Calculated properties

La3BiO3 (space group C2/m, No. 12), neutral La vacancy (V(La)), La-rich chemical potentials, position 4i, (x, y, z) = (0.13, 0, 0.9) | r²SCAN | ΔEf 3.24 eV
Rb2AgTaS4 (space group Fddd, No. 70), neutral Rb vacancy (V(Rb)), Rb-rich limit | r2SCAN+rVV10 | ΔEf 4.10 eV
NaAs (space group P212121, No. 19), neutral Na vacancy (V(Na)), under Na-rich growth conditions, 4a site at x = 0.15, y = 0.34, z = 0.79 | r²SCAN | ΔEf 1.58 eV
rock salt YTe, neutral Y vacancy (V(Y)), Y-rich limit | r2SCAN+rVV10 | ΔEf 0.22 eV
AgMgVO4 (space group Pnma, No. 62), neutral Ag vacancy (Vac(Ag)), Ag-rich limit | r²SCAN | ΔEf 0.95 eV
GdTiO3 (space group Pnma, No. 62), neutral Ti vacancy (V(Ti)), Ti-rich limit | r2SCAN+U | ΔEf 2.70 eV
rhombohedral YOF (space group R-3m, No. 166), neutral F vacancy (V(F)), F-rich limit | r²SCAN | ΔEf 6.78 eV
ZrTi3N4 (space group Pm-3m, No. 221), neutral Zr vacancy (V(Zr)), Zr-rich limit | r²SCAN | ΔEf 3.28 eV
SrGe(PO4)2 (space group C2/m, No. 12), neutral O vacancy (V(O)), O-rich chemical potentials, position 4i, (x, y, z) = (0.23, 0, 0.55) | r²SCAN | ΔEf 4.41 eV
MnFe3 (space group P63/mmc, No. 194), neutral Mn vacancy (V(Mn)), under manganese-rich conditions, on the 2c site at fractional coordinates 1/3, 2/3, 0.25 | r²SCAN | ΔEf 1.72 eV
PbTe2 (space group Pa-3), neutral Te vacancy, Te-rich | r2SCAN+rVV10 | ΔEf 0.73 eV
GaAlAsP (space group R3m, No. 160), neutral As vacancy (V(As)), As-rich limit | r²SCAN | ΔEf 4.01 eV
Sn3O4 (space group P21/c, No. 14), neutral O vacancy (V(O)), Wyckoff position 4e at (0.23, 0.68, 0.5), O-rich limit | r2SCAN+rVV10 | ΔEf 4.42 eV
SrV3O7 (space group Pnma, No. 62), neutral Sr vacancy (Vac(Sr)), Sr-rich limit | r2SCAN+U | ΔEf 7.24 eV
LaYCu2O2Te2 (space group P4mm, No. 99), neutral Te vacancy (V(Te)), under Te-rich growth conditions, 1a site at x = 0, y = 0, z = 0.44 | r²SCAN | ΔEf 2.06 eV
LaAuGe (space group P63mc, No. 186), neutral Ge vacancy (V(Ge)), Ge-rich limit | r²SCAN | ΔEf 2.43 eV
Ca2ZnSi2O7 (space group P-421m, No. 113), neutral O vacancy (V(O)), Wyckoff position 8f (0.08, 0.19, 0.78), in the O-rich limit | r²SCAN | ΔEf 5.03 eV
cubic Zn2Ti3O8, neutral Ti vacancy (V(Ti)), Ti-rich limit | r²SCAN | ΔEf 13.33 eV
CaTi4(PO4)6 (space group R-3), neutral Ca vacancy, Ca-rich | r²SCAN | ΔEf 11.03 eV
nevskite (BiSe) (space group P-3m1, No. 164), neutral Bi vacancy (V(Bi)), Wyckoff 2d, x = 1/3, y = 2/3, z = 0.28, bismuth-rich growth | r2SCAN+rVV10 | ΔEf 1.12 eV
CrVO4-type InPO4 (space group Cmcm), neutral O vacancy, site 8f at 0 0.25 0.06, O-rich | r²SCAN | ΔEf 4.26 eV
TaW3 (space group Immm, No. 71), neutral W vacancy (V(W)), Wyckoff position 2c at (0.5, 0.5, 0), W-rich limit | r²SCAN | ΔEf 4.07 eV
MgHgS2 (space group R3m), neutral Hg vacancy, Hg-rich | r²SCAN | ΔEf 2.49 eV
LaCoGe3 (space group I4mm, No. 107), neutral Co vacancy (V(Co)), Co-rich limit | r²SCAN | ΔEf 1.55 eV
Bi2Cu2O2SeS (space group P4mm, No. 99), neutral S vacancy (V(S)), S-rich limit | r²SCAN | ΔEf 2.66 eV
Mn2Sc2O7 (space group Fd-3m, No. 227), neutral Mn vacancy (V(Mn)), Mn-rich limit | r2SCAN+U | ΔEf 9.85 eV
Sr10(PO4)6S (space group P-3), neutral O vacancy, site 6g at 0.1 0.38 0.07, O-rich | r²SCAN | ΔEf 5.07 eV
Nb3Zn3N (space group Fd-3m, No. 227), neutral Nb vacancy (V(Nb)), Nb-rich limit | r²SCAN | ΔEf 2.78 eV
C17H15CdNO6 (space group C2/c), neutral H vacancy, site 8f at 0.14 0.41 0.91, H-rich | r2SCAN+rVV10 | ΔEf 2.06 eV
CdZnTe2 (space group P-4m2, No. 115), neutral Te vacancy (V(Te)), Te-rich limit | r2SCAN+rVV10 | ΔEf 2.71 eV
BaSi7N10 (space group Pc), neutral N vacancy, site 2a at 0.22 0.16 0.34, N-rich | r²SCAN | ΔEf 4.75 eV
ferroelectric BaAl2O4, neutral Ba vacancy (V(Ba)), Wyckoff position 6c at (0.01, 0.5, 0.01), Ba-rich limit | r²SCAN | ΔEf 10.43 eV